* PbMgI₄ [P2/m]: the RPA on parting layers (on PBEsol's orbitals, with r2SCAN+rVV10's spacing and relaxation) exfoliation energy by the RPA 8.7 meV/Å²
* MgHfBr₆ [P-31c]: the RPA on parting layers (on PBEsol's orbitals, with r2SCAN+rVV10's spacing and relaxation) exfoliation energy by the RPA 9.9 meV/Å²
* AgHgBr₃ [Cmc2₁]: the RPA on parting layers (on PBEsol's orbitals, with r2SCAN+D4's spacing and relaxation) exfoliation energy by the RPA 10.2 meV/Å²
* LiTlHPO₃ [C2]: the RPA on parting layers (on PBEsol's orbitals, with r2SCAN+rVV10's spacing and relaxation) exfoliation energy by the RPA 10.5 meV/Å²
* CuAlP₂S₆ [C2]: the RPA on parting layers (on PBEsol's orbitals, with r2SCAN+rVV10's spacing and relaxation) exfoliation energy by the RPA 15.0 meV/Å²
* Ac₂SnI₂ [R-3m]: the RPA on parting layers (on PBEsol's orbitals, with r2SCAN+rVV10's spacing and relaxation) exfoliation energy by the RPA 8.3 meV/Å²
* Pb4Sb2Te2S5 [R-3m]: the RPA on parting layers (on PBEsol's orbitals, with r2SCAN+rVV10's spacing and relaxation) exfoliation energy by the RPA 12.8 meV/Å²
* SnSO4 [P-1]: the RPA on parting layers (on PBEsol's orbitals, with r2SCAN+rVV10's spacing and relaxation) exfoliation energy by the RPA 15.2 meV/Å²
* pyrophyllite dehydroxylate (Al₂Si₄O₁₁): the RPA on parting layers (on PBEsol's orbitals, with r2SCAN+D4's spacing and relaxation) exfoliation energy by the RPA 8.0 meV/Å²
* Sn₂GeF₈ [C2/m]: the RPA on parting layers (on PBEsol's orbitals, with r2SCAN+rVV10's spacing and relaxation) exfoliation energy by the RPA 8.5 meV/Å²
* matlockite-type bismuth oxide bromide: the RPA on parting layers (on PBEsol's orbitals, with r2SCAN+rVV10's spacing and relaxation) exfoliation energy by the RPA 15.8 meV/Å²
* yttrium oxynitrate (YO(NO₃)) [Pcca]: the RPA on parting layers (on PBEsol's orbitals, with r2SCAN+D4's spacing and relaxation) exfoliation energy by the RPA 9.7 meV/Å²